Within DFT (LDA), KAuS2 in Cmcm (on the lattice of RbAuS2) is found to have a mh* (harmonic average over directions) of 1.200 m_0.
Fe5Hg in Cmmm was studied in MACE-MPA-0 (machine-learned potential) (remark: without LO-TO splitting), where its highest optical phonon frequency at Γ equals 274 1/cm.
Within optB86b-vdW, tetragonal Fe₂TiSc in P4/mmm is found to have a net magnetic moment μ of 0.04 μB per atom.
tetragonal K₃CsCl₈F₄ in I4/mmm was studied in hybrid DFT (HSE06), where its V/N equals 26.8 Å³/atom.
trigonal GaSnAgF₆ in P3 was studied in hybrid DFT (HSE06), where its computed smallest direct gap equals 5.266 eV.
Within PBEsol+D3(BJ), triclinic C₁₀H₁₂P₂O₄ in P-1 (under 2 GPa pressure) is found to have a computed energy band gap of 3.34 eV.
monoclinic RuO₂ in C2/m was studied in WC, where its N(E) within ~0.2 eV of EF equals 0.547 states/eV per atom.
Within hybrid DFT (HSE06), CsZnP in P-6m2 (-1.6% uniaxial strain along [1-100]) is found to have a computed energy band gap of 1.37 eV.
Within DFT (r2SCAN), orthorhombic Bi₂Ga₂Cr in Ibam is found to have a N(E) within ~0.2 eV of EF of 0.204 states/eV per atom, a spin polarization around the Fermi energy of -12.82 % and a largest local spin magnetic moment μ_spin of 2.434 μ_B.
LiLa2FeO6 in R-3 (-3% biaxial strain in the (11-20) plane) was studied in hybrid DFT (HSE06) (remark: not the ground state), where its unit-cell parameter c equals 12.66 Å, its density equals 6.737 g/cc, its average distance from each atom to its closest neighbor equals 1.957 Å, its shortest bond length from Li to its first coordination sphere equals 1.954 Å, its d_max from Li to its first coordination shell equals 2.026 Å and its lattice strain perpendicular to the (11-20) planes equals 2.268 %.
Ga2TeS in P3m1 (P3m1 order with 17% unlike pairs) was studied in PET-OMAD-S+D3(BJ) (machine-learned potential), where its energy relative to the ordered P63mc structure equals -4.158 meV per atom.
rhombohedral Fe₂Sb₃ in R-3c was studied in HSE12, where its net magnetic moment μ equals 1.08 μB per atom.
monoclinic MnZrO₄ in P2₁/c was studied in DFT (r2SCAN), where its mh* (harmonic average over directions) equals 2.542 m_0 and its largest local spin magnetic moment μ_spin equals 2.796 μ_B.
rhombohedral In₂SnSe₄ in R3m (R3m ordering, 10% unlike pairs) was studied in r²SCAN+rVV10, where its V/N equals 25.8 Å³/atom.
Within r²SCAN0, tetragonal ZnMgC in P4₂22 is found to have an optical transition energy (median) of 6.120 eV.
Within PET-OMat-S (machine-learned potential), tetragonal Co₄NbGe₃ in I4/mmm is found to have an elastic stiffness coefficient c44 of 31.40 GPa, a Poisson's ratio (Hill) of 0.396, a speed of sound (longitudinal, polycrystalline) of 5.077 km/s, a transverse elastic wave velocity in the polycrystal of 2.103 km/s and a Debye temperature from elastic wave velocities of 303.0 K.
Ta7Ni in Im-3m was studied in MGGAC, where its N(E) within ~0.2 eV of EF equals 1.029 states/eV per atom.
Within hybrid DFT (HSE06), rhombohedral In₄Rh₃ in R-3m is found to have a computed energy band gap of 0.00 eV.
Within hybrid DFT (HSE06), AuAl2S3I in Cm is found to have a density of 4.629 g/cc, an average distance from each atom to its closest neighbor of 2.318 Å, a length of lattice vector a of 12.89 Å, a b of 3.755 Å, a unit-cell parameter c of 7.127 Å and an interaxial angle β in the conventional cell of 99.65 deg.
orthorhombic AgHg₃ in Pmm2 was studied in DFT (LDA), where its N(E) within ~0.2 eV of EF equals 0.285 states/eV per atom and its mean Fermi speed equals 10.55 10⁵ m/s.
monoclinic ZrHf₃S₃Se₅ in Cm was studied in DFT (r2SCAN) (remark: doubtful: it includes the strain energy of another functional's geometry), where its E_f equals -1.66 eV/atom.
Within hybrid DFT (HSE06), Ba2GaTaO6 in Fm-3m is found to have a V/N of 13.1 Å³/atom.
monoclinic GaIn₅As₂Sb₄ in Cm was studied in DFT (r2SCAN), where its length of lattice vector a equals 19.46 Å, its b equals 4.491 Å, its unit-cell parameter c equals 8.985 Å, its density equals 5.566 g/cc, its average distance from each atom to its closest neighbor equals 2.675 Å and its interaxial angle β in the conventional cell equals 103.3 deg.
Within hybrid DFT (HSE06), cubic SnAuSb in F-43m (remark: doubtful) is found to have a N(E) within ~0.4 eV of EF of 0.296 states/eV per atom.
trigonal CaB₂F₈ in P-3m1 ((0001)-plane biaxial strain: +1.6%) was studied in r²SCAN0, where its computed smallest direct gap equals 11.36 eV.
monoclinic Sn₃AgNi₃ in Cm (using the Ni₃CuSn₃ cell parameters) was studied in HSE12s, where its computed energy band gap equals 0.00 eV.
Within GW (G0W0@HSE06), monoclinic Zn₄BeMgS₆ in Cm (ε_[100] = +1%, uniaxial) is found to have a computed smallest direct gap of 4.474 eV.
GePSe in C2/m was studied in r²SCAN+D3(BJ), where its V/N equals 23.6 Å³/atom.
orthorhombic GaInPSb in P222₁ ((001)-plane biaxial strain: +1%) was studied in PET-OMat-S+D3(BJ) (machine-learned potential), where its energy relative to the unstrained structure equals 1.342 meV per atom and its average in-plane stress (tensile positive) equals 0.759 GPa.
orthorhombic Ti₆TaZr in Amm2 was studied in r²SCAN+SOC, where its N(E) within ~0.2 eV of EF equals 1.008 states/eV per atom.
hexagonal WO3 in P6/mmm was studied in hybrid DFT (HSE06), where its computed smallest direct gap equals 2.505 eV. In experiments on WO3 (P21/c), the smallest direct gap is 3.5 eV (direct optical gap, photoelectrochemical).
Pb4STe3 in R-3m was studied in DFT (r2SCAN), where its V/N equals 32.6 Å³/atom.